First-principles data

La1 P1 S2 Y2 (P1); r²SCAN; E_form -2.2 eV/atom
L12 FeNi3; MACE-MPA-0 (machine-learned potential) (remark: doubtful: the cell and its end members may not have kept one structure); alloy formation energy referenced to the Fm-3m phases of nickel and iron -119.5 meV atom⁻¹
In2 N1 Zr6 (111) surface (Fm-3m), 20.6 Å slab; r²SCAN; surface formation energy 1.7 J m-2
Nb5Si3 (Fmmm), Hf substituting for Nb (4-fold site), 1 in 20; GGA-PBEsol; D(E) averaged from about 0.4 eV below to about 0.4 eV above EF 0.394 states/eV per atom
As1 Bi3 S3 (P21/m); GGA-PBEsol; theoretical HOMO-LUMO energy gap ΔEHL 0.180 eV
Ga2 La1 Ni1 Ru1 (100) surface (P4/nmm), 6.5 Å slab; r2SCAN+rVV10; electron work function 4.0 eV
C3 Cl4 Se2 (P21/m), neutral antisite chlorine on the selenium sublattice (Cl_Se), 36-atom supercell, elemental reference states; rVV10; formation energy 0.8 eV
Ca1 Sb1 Sc1 (P4/nmm), neutral antimony-site vacancy (V_Sb), 24-atom simulation cell; r²SCAN; avg. 1NN radial relaxation around the defect (+ outward, − inward) 0.003 Å; maximum host-atom displacement 0.033 Å